Simulation summary

1. Cu2Fe3Pt3 [Cmmm, #65]: LDA total magnetic moment per atom 1.25 μB per atom
2. Be4Cd2Se3Te3 [P3m1, #156], +1.6% isotropic strain within the (0001) plane: PBEsol V/N 23.6 Å³/atom